First-principles data

* FeCo(110)/LaInO3(100): r2SCAN+rVV10 minimum distance across the interface d_min 1.97 Å, interfacial dipole 0.94 eV
* TiW(100) [bcc (100)]/BeAl2O4(010): r2SCAN+rVV10 minimum distance across the interface d_min 1.98 Å, interfacial dipole 0.08 eV
* Fm-3m La(111) on Fddd RuGa2(010): r2SCAN+rVV10 minimum distance across the interface d_min 2.65 Å, interfacial dipole -1.51 eV
* CoSi(110)/TiPtSn(110): r2SCAN+rVV10 minimum distance across the interface d_min 2.38 Å, interfacial dipole 0.98 eV
* NdCd(110)/MgSiAs2(100): r2SCAN+rVV10 minimum distance across the interface d_min 2.59 Å, interfacial dipole -0.73 eV
* Cmcm CrB(111) on P-3m1 HfS2(0001): r2SCAN+rVV10 minimum distance across the interface d_min 2.40 Å, interfacial dipole -0.09 eV
* Fd-3m LuIr2(100) on P4/nmm WO3(001): r2SCAN+rVV10 minimum distance across the interface d_min 2.10 Å, interfacial dipole -2.60 eV
* Fm-3m DyH2(111) on P-4m2 Si3Ge(112) [diamond structure (110)]: r2SCAN+rVV10 minimum distance across the interface d_min 2.79 Å, interfacial dipole -2.08 eV
* TaP(101)/cubic La2O3(110): r2SCAN+rVV10 minimum distance across the interface d_min 1.91 Å, interfacial dipole 2.43 eV
* cubic C(100)/LaOF(001): r2SCAN+rVV10 minimum distance across the interface d_min 1.50 Å
* Cu3Sn(001)/BaO(100): r2SCAN+rVV10 minimum distance across the interface d_min 2.14 Å, interfacial dipole 2.69 eV
* Pa(110)/InSe(0001) [P-6m2]: r2SCAN+rVV10 minimum distance across the interface d_min 2.82 Å, interfacial dipole -1.71 eV